Simulation summary

| formula | symmetry | case | functional | calculated bandgap [eV] | experiment |
|---|---|---|---|---|---|
| rhombohedral RbGeBr3 | #160 | start: r²SCAN | GW (G0W0@r²SCAN) | 1.9 | RbGeBr3 (perovskite): band gap 2.74 eV |